First-principles data

According to PET-OMat-S (machine-learned potential), BaMgMnO$_4$ (I4mm) has an average volume per atom of 14 Å3/atom. According to DFT (PBEsol), Hf2PtNiSi4 (Pm) (-1.5% biaxial strain in the (001) plane) has an average volume per atom of 14 Å3/atom. At the vdW-DF3-opt1 level, Sc2Rh4TlAl (P4/mmm) shows an average volume per atom of 16 Å3/atom. At the DFT (PBEsol) level, Ba$_2$Pt$_4$Sn$_3$Bi (P$\bar{4}$m2) shows an average volume per atom of 24 Å3/atom. According to DFT (PBEsol), Ca$_5$PdAg$_4$ (P4/mmm) (uniaxial [100] strain of +1%) has an average volume per atom of 24 Å3/atom. According to r2SCAN meta-GGA, ZrCo2P2 (I4/mmm) has an average volume per atom of 13 Å3/atom. At the PET-OMat-S (machine-learned potential) level, Yb$_2$O$_2$Te (P$\bar{3}$m1) (at p = 3 GPa) shows an average volume per atom of 18 Å3/atom. According to DFT-LDA, Na$_2$Nb$_2$Se$_3$Te (P3m1) has an average volume per atom of 21 Å3/atom. According to PET-MAD-S 1.6 (machine-learned potential), In5N4P (R3m) has an average volume per atom of 17 Å3/atom. According to r2SCAN meta-GGA, Cu2IrAl3 (P4/mmm) has an average volume per atom of 13 Å3/atom. At the SevenNet-l3i5 (machine-learned potential) level, Ta$_2$Nb$_2$CN$_3$ (Cm) (uniaxial [100] strain of -1%) shows an average volume per atom of 11 Å3/atom. At the BEEF-vdW level, IrNi$_3$Cu$_4$ (Cmm2) shows an average volume per atom of 12 Å3/atom.